[r2SCAN] yttrium germanide Y5Ge3 (space group P63/mcm, no. 193), Ge(3d) photoemission peak, reference: germanium, in space group 227: binding energy from the Fermi level = 28.23 eV, binding energy shift = -1.13 eV, initial state part of the shift = -0.96 eV, screening part of the shift = -0.17 eV
[r2SCAN] B20 CoSi (space group P213, no. 198), Si(2p) photoemission peak, reference: silicon, in space group 227: binding energy from the Fermi level = 99.68 eV, binding energy shift = 0.89 eV, initial state part of the shift = 0.94 eV, screening part of the shift = -0.05 eV